Calculated properties

## O vacancy near the amorphous La2O3/amorphous SiO2 interface, depth in a-La2O3 = 6.1 Å, relative to interface 1
DFT-HSE06 results
remark: one site in one model; the glass itself may hold the carrier; includes a wider rearrangement of the stack; this method missed its lab check
thermodynamic transition level ε(+1/0) relative to the valence band maximum of amorphous La2O3: 3.94 eV
thermodynamic transition level ε(+1/-1) relative to the valence band maximum of amorphous La2O3: 3.94 eV
thermodynamic transition level ε(0/-1) relative to the valence band maximum of amorphous La2O3: 3.94 eV